When trigonal ZrSc2Al9 (P-3m1, No. 164) is calculated with HSEsol (remark: doubtful: it includes the strain energy of another functional's geometry), the mixing energy relative to ScAl3 and ZrAl3 in the Pm-3m structure is -1.95 meV/atom.